First-principles data

compound & system & functional & result \\
\hline
gaseous LuOF & name: fluorooxolutetium & ωB97X-D3(BJ) & Lu–O interatomic distance 1.798 Å; Lu–F interatomic distance 1.991 Å; F–Lu–O valence angle 115 deg \\
gaseous Lu(OH)⁺ & doublet, cation of: hydroxolutetium & ωB97X-D3(BJ) & Lu–O interatomic distance 1.869 Å \\